1. Sn3As4 (P-43m, cubic), (211) surface: r2SCAN (remark: may be polar) surface formation energy 0.57 J m⁻²
2. IrGaGe (P4mm): r2SCAN V/N 16.2 Å³ per atom
3. SiS (silicon monosulfide) (Cmc21, orthorhombic): r2SCAN+rVV10 shear modulus G 22 GPa, Young's modulus 54 GPa
4. alpha-gallium oxyhydroxide (Pnma, orthorhombic): HSE06 assured conduction-band density of states effective mass at the HSE06 level 0.32 mₑ, minimum direct CB1–CB2 splitting near the CBM (HSE06, up to 5 eV) 2.27 eV